Simulation summary

crystal, system, method, remark, result
Ru(0001) surface covered by a quarter monolayer of oxygen on hcp sites in a (2×2) pattern, "reaction [C2H6N]* + Ru(EtCp)2 → EtCp* + [C2H6N]Ru(EtCp) (Ru(EtCp)2 = bis(ethylcyclopentadienyl)ruthenium) at a full inhibitor layer of (dimethylamino)trimethylsilane (bound by SiMe3(NMe2) → SiC3H9* + C2H6N*; 1.1 per nm²), at a gas pressure of 10 Pa, in a 1.76 nm² simulation cell", transition-state theory on r2SCAN+rVV10, "not checked against measurements; a lower path may exist; a structure isn't fully relaxed; from a constrained structure, not a true saddle; with estimated vibrations", log10 of the prefactor of the reaction from the adsorbed state in s⁻¹ at 250 °C 14.1; decadic logarithm of the rate coefficient in s⁻¹ for reaction out of the adsorbed state at 250 °C -17.8
amorphous HfO2 surface bearing 6.7 OH groups per nm², "reaction [C6H5FN]* + HfCl4 → Cl* + [C6H5FN]HfCl3 at a full inhibitor layer of FC6H4NH2 (bound by FC6H4NH2 + OH* → C6H5NF* + H2O; 3.3 per nm²), less one molecule per cell,, lateral cell area: 1.19 nm²", r2SCAN+rVV10, "not checked against measurements; from a constrained structure, not a true saddle; one patch of a glass that a learned potential made", apparent activation energy relative to the separated reactants -1.22 eV; reaction barrier from the adsorbed state 1.55 eV
pristine (100) surface of TiN, "H2 adsorbed on a full inhibitor layer of methanesulfonic acid (bound by MeSO3H → CH3SO3* + ½ H2; 5.6 per nm²), lateral cell area: 1.78 nm²", r2SCAN+rVV10, -, closest approach of the molecule's H to any surface O atom 2.54 Å; net charge of the adsorbed molecule by Bader charge analysis 0.00 e
amorphous SiO2 surface bearing 4.1 OH groups per nm², "reaction O-H* + Ta(NtBu)(NMe2)3 → O-Ta(NtBu)(NMe2)2* + HNMe2 (Ta(NtBu)(NMe2)3 = (tert-butylimido)tris(dimethylamido)tantalum) at a full inhibitor layer of (dimethylamino)trimethylsilane (bound by SiMe3(NMe2) + H* → SiC3H9* + C2H7N; 2.8 per nm²), less one molecule per cell,, at a gas pressure of 10 Pa, in a 1.45 nm² simulation cell", transition-state theory on HSE06-D3(BJ)//r2SCAN+rVV10, not checked against measurements; includes a rearrangement of the surface; one patch of a glass that a learned potential made; the slab has a lower form; with estimated vibrations, "decadic logarithm of the reverse reaction rate constant, k in s⁻¹, at 250 °C 6.8; decadic logarithm of the reaction probability per incident molecule at 250 °C -0.8"
bare W(110) slab, "NH3 adsorbed on a full inhibitor layer of butanethiol (bound by BuSH → C4H9S* + ½ H2; 6.1 per nm²), lateral cell area: 1.48 nm²", rev-vdW-DF2//r2SCAN+rVV10, r2SCAN+rVV10 missed its lab check on layers' densities and losses; includes a rearrangement of the surface, E_ads of the molecule (negative = bound) -0.09 eV
bare Cu(100), "reaction Hf(NMe2)4 → Hf(NMe2)3* + NMe2* (Hf(NMe2)4 = tetrakis(dimethylamido)hafnium) at a full inhibitor layer of aniline (bound by aniline → C6H6N* + ½ H2; 3.9 per nm²), 1.01 nm² cell", optB88-vdW//r2SCAN+rVV10, "not checked against measurements; the inhibitors move aside, over an unknown barrier", "final-state energy with products adsorbed, relative to reactants at infinite separation 0.73 eV"
amorphous MoO3 with 4.1 × 10¹⁴ OH/cm² (model of Mo native oxide), "reaction O-H* + Ru(EtCp)2 → O-Ru(EtCp)* + EtCpH (Ru(EtCp)2 = bis(ethylcyclopentadienyl)ruthenium) at a full inhibitor layer of pyridine (bound by pyridine → C5H4N* + H*; 2.0 per nm²), lateral cell area: 1.46 nm²", rev-vdW-DF2//r2SCAN+rVV10, not checked against measurements; a structure isn't fully relaxed; one patch of a glass that a learned potential made, "final-state energy with products adsorbed, relative to reactants at infinite separation 0.20 eV"
amorphous Al2O3 at 7.2 OH·nm⁻² bearing the O-Ru(EtCp)* species left when Ru(EtCp)(NC4H4) reacts with O-H* and loses its pyrrolyl ligand as pyrrole, "reaction Ru(EtCp)* + H2 → RuH* + EtCpH, lateral cell area: 1.11 nm²", ωB97M-V//r2SCAN+rVV10, not checked against measurements; one patch of a glass that a learned potential made; the precursor's own reaction is doubtful; the reference surface relaxed to a lower form; the slab has a lower form, "reaction energy including product desorption, relative to the separated reactants 3.50 eV; reaction energy from the separated reactants to the separated products, with the surface annealed 3.05 eV"
"disordered RuO2 layer on Ru(0001), with 3.8 OH per nm² (a model of ruthenium's native oxide)", "bis(ethylcyclopentadienyl)ruthenium adsorbed on a full inhibitor layer of butanethiol (bound by BuSH + OH* → C4H9S* + H2O; 3.8 per nm²), 1.57 nm² cell", transition-state theory on r2SCAN+rVV10, not checked against measurements; one patch of a glass that a learned potential made; with estimated vibrations, molecular desorption activation energy from the local Arrhenius slope at 250 °C 0.62 eV; base-10 logarithm of the Arrhenius A factor for non-dissociative desorption in s⁻¹ at 250 °C 18.2; log10 of the first-order rate constant for molecular desorption in s⁻¹ at 150 °C 10.9; log10 of the first-order rate constant for molecular desorption in s⁻¹ at 250 °C 12.3
bare Mo(110) slab, "H2 adsorbed on a full inhibitor layer of trimethoxy(propyl)silane (bound by Si(nPr)(OMe)3 → SiC5H13O2* + CH2O* + ½ H2; 2.0 per nm²), lateral cell area: 1.54 nm²", r2SCAN+rVV10, this method missed its lab check on layers' densities and losses, E_ads of the molecule (negative = bound) -0.05 eV